Simulation summary

1. clean m-HfO₂(-111), Cl atom (in Cl2Si; bonded to Si) of the adsorbed product of the step SiCl3* → SiCl2* + Cl* (earlier: Si2Cl6 dissociates at its bond to SiCl3; SiCl3 = trichlorosilyl), surface coverage 0.76 nm⁻²: HSE06 ΔSCF on r²SCAN+rVV10 geometries (remark: its lab check passed, but had no case like this; the product may have lower forms) EB(Cl 2p3/2) (adsorbate-free surface E_vac = 0, calibrated to one experimental line) 205.32 eV